Calculated properties

[MACE-MPA-0 (machine-learned potential)] AlB2N3 [Cmc21], (010)-plane biaxial strain: +0.8%: volume = 7 Å^3/atom
[PBEsol] FeNiPBr [P3m1]: volume = 14 Å^3/atom